{"compound": "fluorite calcium fluoride", "system": "migration of the Cd_Ca–V_Ca pair, path: the lowest for long-range travel, charge -2", "method": "HSE", "remark": "a rival form or path lies close; not checked against measurements", "lowest principal value of the saddle's elastic dipole less the ground state's orientation average (positive if it expands the crystal) [eV]": -1.5, "middle principal value of the saddle's elastic dipole less the ground state's orientation average (positive if it expands the crystal) [eV]": 7.8, "highest principal value of the saddle's elastic dipole less the ground state's orientation average (positive if it expands the crystal) [eV]": 12.5}
{"compound": "cubic Ni (nickel)", "space_group": "No. 225", "system": "migration of the Sn_Ni–V_Ni pair, path: the lowest for long-range travel", "method": "RPBE", "remark": "this method missed its lab check", "lowest principal value of the saddle's elastic dipole less the ground state's orientation average (positive if it expands the crystal) [eV]": -1.6, "middle principal value of the saddle's elastic dipole less the ground state's orientation average (positive if it expands the crystal) [eV]": 0.6, "highest principal value of the saddle's elastic dipole less the ground state's orientation average (positive if it expands the crystal) [eV]": 7.8}
{"compound": "rutile germanium oxide", "system": "diffusion of interstitial W, path: the lowest for long-range travel along one line, charge +3", "method": "HSE", "remark": "a rival form or path lies close; the supercell may bias an open shell's anisotropy; not checked against measurements", "lowest principal value of the saddle's elastic dipole less the ground state's orientation average (positive if it expands the crystal) [eV]": -24.7, "middle principal value of the saddle's elastic dipole less the ground state's orientation average (positive if it expands the crystal) [eV]": -13.4, "highest principal value of the saddle's elastic dipole less the ground state's orientation average (positive if it expands the crystal) [eV]": 15.5}
{"compound": "rutile stannic oxide", "space_group": "No. 136", "system": "diffusion of interstitial Zr, path: the lowest for long-range travel along one line, charge +4", "method": "HSE", "remark": "not checked against measurements", "lowest principal value of the saddle's elastic dipole less the ground state's orientation average (positive if it expands the crystal) [eV]": -7.9, "middle principal value of the saddle's elastic dipole less the ground state's orientation average (positive if it expands the crystal) [eV]": 4.5, "highest principal value of the saddle's elastic dipole less the ground state's orientation average (positive if it expands the crystal) [eV]": 4.5}
{"compound": "c-boron arsenide", "system": "diffusion of interstitial Ti, path: the lowest for long-range travel, charge 0", "method": "HSE", "remark": "not checked against measurements", "lowest principal value of the saddle's elastic dipole less the ground state's orientation average (positive if it expands the crystal) [eV]": -6.4, "middle principal value of the saddle's elastic dipole less the ground state's orientation average (positive if it expands the crystal) [eV]": 0.6, "highest principal value of the saddle's elastic dipole less the ground state's orientation average (positive if it expands the crystal) [eV]": 25.4}
{"compound": "wurtzite ZnO", "space_group": "P63mc", "system": "Pd migration by the interstitial mechanism, path: the lowest for long-range travel, charge 0", "method": "r²SCAN", "remark": "a rival form or path lies close; not checked against measurements", "lowest principal value of the saddle's elastic dipole less the ground state's orientation average (positive if it expands the crystal) [eV]": -0.9, "middle principal value of the saddle's elastic dipole less the ground state's orientation average (positive if it expands the crystal) [eV]": 0.8, "highest principal value of the saddle's elastic dipole less the ground state's orientation average (positive if it expands the crystal) [eV]": 1.2}
{"compound": "MgO", "space_group": "Fm-3m", "system": "Cr migration by the interstitial mechanism, path: the lowest for long-range travel, charge +1", "method": "HSE", "remark": "the supercell may bias an open shell's anisotropy; not checked against measurements", "lowest principal value of the saddle's elastic dipole less the ground state's orientation average (positive if it expands the crystal) [eV]": -16.9, "middle principal value of the saddle's elastic dipole less the ground state's orientation average (positive if it expands the crystal) [eV]": 6.4, "highest principal value of the saddle's elastic dipole less the ground state's orientation average (positive if it expands the crystal) [eV]": 12.2}
{"compound": "cubic BN (boron nitride)", "space_group": "No. 216", "system": "diffusion of interstitial Ar, path: the lowest for long-range travel, charge 0", "method": "HSE", "remark": "a rival form or path lies close; not checked against measurements", "lowest principal value of the saddle's elastic dipole less the ground state's orientation average (positive if it expands the crystal) [eV]": -27.5, "middle principal value of the saddle's elastic dipole less the ground state's orientation average (positive if it expands the crystal) [eV]": -4.3, "highest principal value of the saddle's elastic dipole less the ground state's orientation average (positive if it expands the crystal) [eV]": 37.9}
{"compound": "bromellite (beryllia)", "system": "diffusion of interstitial Li, path: the lowest for long-range travel within one plane, charge +1", "method": "r²SCAN", "remark": "not checked against measurements", "lowest principal value of the saddle's elastic dipole less the ground state's orientation average (positive if it expands the crystal) [eV]": 0.3, "middle principal value of the saddle's elastic dipole less the ground state's orientation average (positive if it expands the crystal) [eV]": 0.3, "highest principal value of the saddle's elastic dipole less the ground state's orientation average (positive if it expands the crystal) [eV]": 15.2}
{"compound": "cubic Y2O3", "space_group": "Ia-3", "system": "Mn migration by the interstitial mechanism, path: the lowest for long-range travel, charge +2", "method": "HSE", "remark": "a rival form or path lies close; the supercell may bias an open shell's anisotropy; not checked against measurements", "lowest principal value of the saddle's elastic dipole less the ground state's orientation average (positive if it expands the crystal) [eV]": -8.4, "middle principal value of the saddle's elastic dipole less the ground state's orientation average (positive if it expands the crystal) [eV]": 2.1, "highest principal value of the saddle's elastic dipole less the ground state's orientation average (positive if it expands the crystal) [eV]": 4.4}
{"compound": "Au", "space_group": "Fm-3m", "system": "Re migration by the vacancy mechanism, path: the lowest for long-range travel, on Au's site, paired with a vacancy of Au", "method": "r²SCAN", "remark": "the same calculation in PBEsol missed its lab check", "lowest principal value of the saddle's elastic dipole less the ground state's orientation average (positive if it expands the crystal) [eV]": 2.2, "middle principal value of the saddle's elastic dipole less the ground state's orientation average (positive if it expands the crystal) [eV]": 3.0, "highest principal value of the saddle's elastic dipole less the ground state's orientation average (positive if it expands the crystal) [eV]": 9.1}
{"compound": "rock-salt tantalum monocarbide", "space_group": "No. 225", "system": "migration of the Zr_Ta–V_Ta pair, path: the lowest for long-range travel", "method": "RPBE", "remark": "a rival form or path lies close; not checked against measurements", "lowest principal value of the saddle's elastic dipole less the ground state's orientation average (positive if it expands the crystal) [eV]": 2.3, "middle principal value of the saddle's elastic dipole less the ground state's orientation average (positive if it expands the crystal) [eV]": 10.6, "highest principal value of the saddle's elastic dipole less the ground state's orientation average (positive if it expands the crystal) [eV]": 36.0}